First-principles data

r²SCANh predicts that LiZnAsS4 (I-4) has a cell volume per atom of 22 Å3/atom.
r²SCAN+rVV10 predicts that the (100) surface plane of CuBS2 (Cmc2_1) has a surface energy per unit area of 0.3 J/m2.